{"compound": "Li₂CaGd₃Ru₂O₁₂", "space_group": "P1, #1", "method": "r²SCAN", "formation energy [eV/atom]": -2.53}